Simulation summary

Compound; System; Method; Remark; Result
amorphous Ga2O3; "Ga atom (bonded to 5 O; 3.57 Å from the defect) at an O vacancy holding one H (charge +1; as H on metal; the missing O was bonded to 3 Ga; nearest metals Ga at 1.6 Å, Ga at 2.8 Å, Ga at 3.0 Å, Ga at 3.1 Å and Ga at 3.3 Å)"; LAK on r2SCAN geometries; "such values missed their lab check; a learned potential made the glass"; ⁷¹Ga quadrupole coupling C_Q (eQV_zz/h) 10.9 MHz
amorphous In-Ga-Zn-O (In:Ga:Zn = 2:3:1); "Ga atom (bonded to 4 O; 3.75 Å from the defect) at interstitial H (charge -1; as H on metal; nearest metals In at 1.7 Å, In at 3.0 Å, Ga at 3.1 Å, Ga at 3.3 Å and Ga at 3.6 Å)"; r2SCAN meta-GGA; "such values missed their lab check; a learned potential made the glass; usually not the lowest form at this charge"; "⁷¹Ga quadrupole coupling C_Q (eQV_zz/h) 22.0 MHz; electric field gradient asymmetry parameter 0.68"
amorphous In-Ga-Zn-O (In:Ga:Zn = 1:3:2); "Ga atom (with a share of the trapped electrons; neighbours O at 1.88, 1.95 and 1.98 Å; nearest metal Ga at 2.52 Å; 1.64 Å from the defect) at an O vacancy holding one H (charge -1; as H on metal; the missing O was bonded to 2 Ga and 1 Zn; nearest metals Ga at 1.5 Å, Ga at 1.6 Å, Zn at 2.0 Å, Ga at 3.5 Å and Zn at 3.5 Å)"; r2SCAN meta-GGA; "such values missed their lab check; a learned potential made the glass; metals trap two of the electrons, and in HSE06 such forms are almost never as stable as charge +1"; "⁷¹Ga quadrupole coupling C_Q (eQV_zz/h) -27.3 MHz; electric field gradient asymmetry parameter 0.64"
amorphous Ga-Zn oxide (Ga:Zn = 1:1); "Ga atom (bonded to 5 O; to 4 O without the defect; 3.92 Å from the defect) at an O vacancy (charge +2; the missing O was bonded to 2 Ga and 2 Zn; nearest metals Ga at 1.9 Å, Zn at 2.2 Å, Zn at 2.3 Å, Ga at 3.3 Å and Zn at 3.6 Å)"; r2SCAN meta-GGA; "such values missed their lab check; a learned potential made the glass; includes a lasting rearrangement of the glass"; "⁷¹Ga quadrupole coupling C_Q (eQV_zz/h) 18.4 MHz; electric field gradient asymmetry parameter 0.63"
amorphous ternary oxide containing gallium and zinc in a mole ratio of 2 to 1; "Ga atom (bonded to 5 O; 2.59 Å from the defect) at interstitial H (charge -1; as a hydroxyl; nearest metals Ga at 2.4 Å, Ga at 2.6 Å, Ga at 2.9 Å, Zn at 3.0 Å and Ga at 3.1 Å)"; r2SCAN meta-GGA; "such values missed their lab check; a learned potential made the glass; metals trap two of the electrons"; "⁷¹Ga quadrupole coupling C_Q (eQV_zz/h) -10.0 MHz; electric field gradient asymmetry parameter 0.87"
amorphous ternary oxide containing indium and gallium in a mole ratio of 1 to 5; "Ga atom (neighbours O at 1.79, 1.85, 1.86 and 1.96 Å; nearest metal Ga at 2.90 Å; 1.8 Å from the defect) at an O vacancy (charge +2; the missing O was bonded to 3 Ga; nearest metals Ga at 1.8 Å, Ga at 2.0 Å, Ga at 2.3 Å, Ga at 2.5 Å and Ga at 3.2 Å)"; r2SCAN meta-GGA; "such values missed their lab check; a learned potential made the glass; includes a lasting rearrangement of the glass"; "⁷¹Ga quadrupole coupling C_Q (eQV_zz/h) -24.5 MHz; electric field gradient asymmetry parameter 0.63"
amorphous In-Ga-Zn-O (In:Ga:Zn = 1:4:1); "Ga atom (bonded to 5 O; 3.49 Å from the defect) at interstitial H (charge -1; as a hydroxyl; nearest metals Zn at 2.4 Å, Ga at 2.4 Å, Ga at 2.4 Å, Ga at 2.5 Å and Ga at 2.7 Å)"; r2SCAN meta-GGA; "such values missed their lab check; a learned potential made the glass; metals trap two of the electrons, and in HSE06 such forms are almost never as stable as charge +1; includes a lasting rearrangement of the glass"; "⁷¹Ga quadrupole coupling C_Q (eQV_zz/h) -10.6 MHz; electric field gradient asymmetry parameter 0.06"
amorphous ternary oxide containing gallium and zinc in a mole ratio of 5 to 1; "Ga atom (bonded to 4 O; 2.70 Å from the defect) at an O vacancy with one H 2.9 Å away (charge -1; as H on metal; the missing O was bonded to 3 Ga; the metals nearest to the vacant site are Ga at 1.6 Å, Ga at 1.6 Å, Ga at 2.1 Å, Ga at 3.4 Å and Ga at 3.4 Å)"; LAK on r2SCAN geometries; "such values missed their lab check; a learned potential made the glass; metals trap two of the electrons; the sign means little, as η is near 1"; ⁷¹Ga quadrupole coupling C_Q (eQV_zz/h) -28.6 MHz